Crystal	Space group	Method	Bulk elastic modulus [GPa]
ordered In₀.₈Al₀.₂P	R3m, #160	PET-OMat-S (machine-learned potential)	62